PBEsol predicts that a sheet of GaTe (+1% biaxial strain in its plane) has an average nearest-neighbour interatomic distance of 2.557 Å, a thickness d from the bottommost to the topmost atom of 4.953 Å, a shortest bond length from Te to its first coordination sphere of 2.676 Å and a maximum first-shell bond length around tellurium of 2.676 Å.